Computed values

The reaction O-H* + Hf(MeCp)2Me2 → O-Hf(MeCp)Me2* + MeCpH (Hf(MeCp)2Me2 = dimethylbis(methylcyclopentadienyl)hafnium) at a full inhibitor layer of acetylacetone (enol) (bound by Hacac + OH* → C5H7O2* + H2O; 3.3 per nm²) on amorphous HfO₂ with 6.7 OH/nm² (supercell area 1.19 nm², p_gas = 10 Pa) was studied in transition-state theory on optB88-vdW//r2SCAN+rVV10 (remark: not checked against measurements; from a constrained structure, not a true saddle; one patch of a glass that a learned potential made; the final products' energy is unknown; with estimated vibrations), where its log10 of the net turnover frequency in s⁻¹ at 150 °C, neglecting competing reactions equals -48.9, its log10 of the net turnover frequency in s⁻¹ at 250 °C, neglecting competing reactions equals -40.1 and its log10 of the net turnover frequency in s⁻¹ at 350 °C, neglecting competing reactions equals -34.1. Within r2SCAN+rVV10, the reaction Ru(PhEt)(Et-chd) → Ru(PhEt)* + Et-chd (Ru(PhEt)(Et-chd) = (1-ethyl-1,4-cyclohexadiene)(ethylbenzene)ruthenium) at a full inhibitor layer of (dimethylamino)trimethylsilane (bound by SiMe3(NMe2) + H* → SiC3H9* + C2H7N; 2.8 per nm²), less one molecule per cell, on amorphous SiO₂ with 4.1 OH/nm² (1.45 nm² surface unit cell) (remark: not checked against measurements; from a constrained structure, not a true saddle; one patch of a glass that a learned potential made; the constraint may raise the top; the slab has a lower form; the true top may be higher) is found to have an ETS relative to the separated reactants of 2.03 eV, an ETS − EIS, with the adsorbed state as initial state (IS) of 2.89 eV and a change in transition-state energy due to the inhibitor (inhibited − uninhibited, most favorable site on each) of 1.72 eV. The reaction MoCl5 → MoCl4* + Cl* at a full inhibitor layer of phenol (bound by phenol → C6H5O* + ½ H2; 5.6 per nm²), less one molecule per cell, on clean TiN(100) (supercell area 1.78 nm², p_gas = 10 Pa) was studied in transition-state theory on r2SCAN+rVV10 (remark: not checked against measurements; each molecule is taken to wait as the bound ion; from a constrained structure, not a true saddle; its electronic state is in doubt; the adsorbed precursor is ionized, so this holds only at about one per cell; the top may be a constrained point on the way into the layer; with estimated vibrations), where its Arrhenius activation energy at 400 °C, relative to the adsorbed state equals 1.52 eV, its log10 of the prefactor of the reaction from the adsorbed state in s⁻¹ at 400 °C equals 11.2 and its decadic logarithm of the rate coefficient in s⁻¹ for reaction out of the adsorbed state at 400 °C equals -0.2. The reaction HfCl4 → HfCl3* + Cl* at a full inhibitor layer of 1-octanethiol (bound by OctSH → C8H17S* + ½ H2; 6.1 per nm²), less one molecule per cell, on clean tungsten (110) surface (1.48 nm² surface unit cell) was studied in optB88-vdW//r2SCAN+rVV10 (remark: not checked against measurements; the inhibitors move aside, over an unknown barrier; the top may be a constrained point on the way into the layer), where its ETS relative to the separated reactants equals 0.63 eV and its change in transition-state energy due to the inhibitor (inhibited − uninhibited, most favorable site on each) equals 3.08 eV. Within r2SCAN+rVV10, the reaction [C5HF6O2]* + Ru(tmm)(CO)3 → [C5HF6O2]Ru(tmm)(CO)2* + CO (Ru(tmm)(CO)3 = tricarbonyl(trimethylenemethane)ruthenium) at a full inhibitor layer of hexafluoroacetylacetone (enol) (bound by Hhfac → C5HO2F6* + ½ H2; 2.5 per nm²) on clean ruthenium (0001) surface (1.57 nm² surface unit cell) (remark: not checked against measurements; from a constrained structure, not a true saddle) is found to have an ETS relative to the separated reactants of 2.73 eV and an ETS − EIS, with the adsorbed state as initial state (IS) of 3.22 eV.